r2SCAN meta-GGA run on WSi₂ [I4/mmm], Mo in an interstitial position (remark: not checked against measurements; may not be converged with the cell's size) finished: impurity formation energy of Mo with μ_Mo = E_bulk(Mo) = 8.20 eV
PBEsol on r2SCAN geometries run on rhenium interstitial in amorphous Ti₄₂C₁₇N₄₁, relaxed from the largest voids, mean over sites (remark: not checked against measurements; a learned potential made the glass) finished: solution energy with bulk rhenium as the reference state = 0.79 eV
r2SCAN on r2SCAN+rVV10 geometries run on H-free amorphous silicon oxycarbide with 9 at.% C (Si₄₂C₁₀O₆₄ model), one Ar atom, at one cell's lowest site, centred 3.33 Å from the nearest atom of the undisturbed glass, closest contact Ar to O 3.33 Å (remark: not checked against measurements; the glass is a bond-switching model) finished: dissolution energy (referenced to the free gas, negative if favorable) = -0.08 eV
r2SCAN on r2SCAN+rVV10 geometries run on Si₃₂P₄O₇₄ supercell representing PSG with Si/P = 8, one Ne atom, at one cell's lowest site, centred 2.96 Å from the nearest atom of the undisturbed glass, closest contact Ne to O 2.96 Å (remark: not checked against measurements; the glass is a bond-switching model) finished: dissolution energy (referenced to the free gas, negative if favorable) = -0.06 eV
r2SCAN+rVV10 on rescaled r2SCAN geometries run on CuAl₂ [I4/mcm], bound H–vacancy pair, with the vacancy on the Al site,, H next to 2 Al, including the vacancy's formation, H taken from H2 gas, removed Al referred to the pure element (remark: not checked against measurements) finished: solution energy E_sol excluding zero-point energy = 1.54 eV, energy of solution corrected for zero-point vibrations using r2SCAN frequencies = 1.59 eV
rev-vdW-DF2 on r2SCAN+rVV10 geometries run on hydrogenated amorphous silicon nitride (SiN:H) with 20% H (modelled as Si44N62H26), one H2 molecule, at one cell's lowest site, centred 2.37 Å from the nearest atom of the undisturbed glass, closest contact H to H 2.38 Å (remark: not checked against measurements; the glass is a bond-switching model) finished: dissolution energy (referenced to the free gas, negative if favorable) = -0.18 eV
PBEsol on r2SCAN geometries run on extra Ru atom in organosilicate glass (SiCOH) with one methyl group to three Si, charge 0, mean over cells' lowest sites (remark: not checked against measurements; the glass is a bond-switching model; this method may prefer other sites) finished: solution energy with bulk ruthenium as the reference state = 4.60 eV, solution energy (atomic Ru reference) = -3.17 eV
DD-PBE0 on r2SCAN geometries run on aluminum interstitial in amorphous GeO₂, charge +1, Fermi level at mid-gap, mean over cells' lowest sites (remark: not checked against measurements; a learned potential made the glass) finished: solution energy (atomic Al reference) = -7.95 eV
r2SCAN+rVV10 run on Si₂N₂O with an amorphous structure, one Ne atom, at one cell's lowest site, centred 2.74 Å from the nearest atom of the undisturbed glass, closest contact Ne to O 2.76 Å (remark: not checked against measurements; a learned potential made the glass) finished: dissolution energy (referenced to the free gas, negative if favorable) = -0.15 eV, solution-energy zero-point correction ΔE_ZPE = 0.02 eV
PBEsol on rescaled r2SCAN geometries run on NiSi [Pnma], bound H–vacancy pair, with the vacancy on the Si site,, H next to 3 Ni, including the vacancy's formation, H taken from H2 gas, removed Si referred to the pure element (remark: not checked against measurements) finished: solution energy E_sol excluding zero-point energy = 1.72 eV, energy of solution corrected for zero-point vibrations using r2SCAN frequencies = 1.75 eV
optB86b-vdW on r2SCAN geometries run on MoSi2 [I4/mmm], W on Si's site (remark: not checked against measurements; may not be converged with the cell's size) finished: solution energy of W relative to bulk W and bulk Si = 3.50 eV
PBEsol on r2SCAN geometries run on one Rh atom dissolved in the fluorosilicate dielectric (SiOF) with 7% F, charge +3, Fermi level at mid-gap, mean over cells' lowest sites (remark: not checked against measurements; the glass is a bond-switching model) finished: solution energy with bulk rhodium as the reference state = 11.20 eV, solution energy (atomic Rh reference) = 4.52 eV